Calculated properties

Crystal & System & Theory & Remark & Ir 6s character of the added electron's orbital in the dissociated anion [%] & C 2p character of the added electron's orbital in the dissociated anion [%] & Fraction of the fragmented anion's excess-electron orbital lying outside the occupied free-atom shells [%] & r$_{rms}$ of the excess-electron orbital (fragmented anion) [Å] \\
\hline
gaseous IrCp(thf) & name: (cyclopentadienyl)(tetrahydrofuran)iridium & ωB97M-V//ωB97X-D3(BJ) & a ground state's spin is unsure & 76 & 4 & 14 & 2.1 \\